Crystal, Symmetry, Theory, Result, measured
Cs2SnBr2I4, No. 139, SevenNet-l3i5+D3(BJ) (machine-learned potential), Hill shear modulus 4.68 GPa; aggregate Young's modulus Y (VRH) 12.47 GPa; c11 21.46 GPa; c12 7.67 GPa; c13 9.52 GPa; c33 15.37 GPa, -
ScAlO3 (scandium aluminate), No. 12, rigid-ion Morse (force field), Hill shear modulus 85.15 GPa; aggregate Young's modulus Y (VRH) 222.6 GPa, "ScAlO3 (perovskite, Pnma): shear modulus = 140 GPa (isotropic aggregate value)"
V4Fe4Bi3Sb, No. 215, PBEsol, Hill shear modulus 32.35 GPa; aggregate Young's modulus Y (VRH) 90.97 GPa; maximum zone-centre phonon frequency ω_max of the modelled cell 315.4 cm⁻¹; energy relative to the composition-weighted average of VFeSb and VFeBi in their F-43m forms 3.315 meV/atom; isotropic Poisson ratio (VRH) 0.406; longitudinal sound velocity vl (polycrystalline) 4.550 km/s, -
Ni3Pd5Ag2Cu2In4, No. 8, SevenNet-0 (machine-learned potential), Hill shear modulus 24.68 GPa; aggregate Young's modulus Y (VRH) 69.58 GPa; maximum zone-centre phonon frequency ω_max of the modelled cell 194.7 cm⁻¹; energy relative to the composition-weighted average of Ni4AgCuIn2 and Pd4AgCuIn2 in their Pm forms 13.60 meV/atom, -
Ni2SSe, P-6m2, PET-OMat-S (machine-learned potential), Hill shear modulus 16.27 GPa; aggregate Young's modulus Y (VRH) 46.67 GPa; c11 154.4 GPa; c12 107.4 GPa; c13 95.60 GPa; c33 161.0 GPa, -
Lu4SeS3, No. 221, PET-OMAD-S (machine-learned potential), Hill shear modulus 17.25 GPa; aggregate Young's modulus Y (VRH) 47.04 GPa; maximum zone-centre phonon frequency ω_max of the modelled cell 286.3 cm⁻¹; energy relative to the composition-weighted average of LuS and LuSe in their Fm-3m forms 20.37 meV/atom, -
Sc2InN3, Immm, r2SCAN, Hill shear modulus 132.9 GPa; aggregate Young's modulus Y (VRH) 327.2 GPa; isotropic Poisson ratio (VRH) 0.231; longitudinal sound velocity vl (polycrystalline) 8.103 km/s; transverse wave speed cT in a polycrystalline solid 4.793 km/s; elastic-constant Debye temperature TD 694.2 K, -
MoW3Pt6Au6, No. 107, EAM (force field), Hill shear modulus 29.34 GPa; aggregate Young's modulus Y (VRH) 83.59 GPa; maximum zone-centre phonon frequency ω_max of the modelled cell 153.7 cm⁻¹, -
Pd2GeSi, No. 31, SevenNet-l3i5 (machine-learned potential), Hill shear modulus 29.81 GPa; aggregate Young's modulus Y (VRH) 83.35 GPa, -
Li4I3Cl, No. 221, PET-OMAD-S (machine-learned potential), Hill shear modulus 15.73 GPa; aggregate Young's modulus Y (VRH) 39.07 GPa; maximum zone-centre phonon frequency ω_max of the modelled cell 243.9 cm⁻¹; isotropic Poisson ratio (VRH) 0.242; longitudinal sound velocity vl (polycrystalline) 3.448 km/s; transverse wave speed cT in a polycrystalline solid 2.011 km/s, -
Nb3W3C5, Cm, PET-MAD-S 1.6 (machine-learned potential), Hill shear modulus 138.2 GPa; aggregate Young's modulus Y (VRH) 349.2 GPa; isotropic Poisson ratio (VRH) 0.263; longitudinal sound velocity vl (polycrystalline) 6.050 km/s; transverse wave speed cT in a polycrystalline solid 3.430 km/s; elastic-constant Debye temperature TD 504.0 K, -
Mg3H2Cl4, No. 139, PET-OMat-S (machine-learned potential), Hill shear modulus 13.88 GPa; aggregate Young's modulus Y (VRH) 35.20 GPa; c11 49.75 GPa; c12 19.17 GPa; c13 6.26 GPa; c33 64.38 GPa, -
Mg4SnGeSi2O12, No. 1, SevenNet-l3i5 (machine-learned potential), Hill shear modulus 38.09 GPa; aggregate Young's modulus Y (VRH) 99.57 GPa; maximum zone-centre phonon frequency ω_max of the modelled cell 984.5 cm⁻¹; isotropic Poisson ratio (VRH) 0.307; longitudinal sound velocity vl (polycrystalline) 6.158 km/s; transverse wave speed cT in a polycrystalline solid 3.248 km/s, -
Ta3Si5Ge, No. 5, MACE-MPA-0 (machine-learned potential), Hill shear modulus 151.4 GPa; aggregate Young's modulus Y (VRH) 374.4 GPa; maximum zone-centre phonon frequency ω_max of the modelled cell 379.5 cm⁻¹; energy relative to the composition-weighted average of TaSi2 and TaGe2 in their P6222 forms 14.86 meV/atom, -
Ti4C3N, No. 221, GFN1-xTB (tight binding), Hill shear modulus 136.8 GPa; aggregate Young's modulus Y (VRH) 350.2 GPa; maximum zone-centre phonon frequency ω_max of the modelled cell 537.5 cm⁻¹; energy relative to the composition-weighted average of TiN and TiC in their Fm-3m forms -44.51 meV/atom; isotropic Poisson ratio (VRH) 0.281; longitudinal sound velocity vl (polycrystalline) 9.293 km/s, -
BaSrZr2O6, No. 225, rigid-ion Morse (force field), Hill shear modulus 102.8 GPa; aggregate Young's modulus Y (VRH) 259.2 GPa; maximum zone-centre phonon frequency ω_max of the modelled cell 954.4 cm⁻¹; isotropic Poisson ratio (VRH) 0.261; longitudinal sound velocity vl (polycrystalline) 7.448 km/s; transverse wave speed cT in a polycrystalline solid 4.234 km/s, -